Calculated properties

1. K2GeAs2 in Ibam, neutral Li interstitial, 30-atom cell: revPBE+D3(BJ) computed widest gap near the Fermi level 0.777 eV, computed gap between filled and empty levels 0.000 eV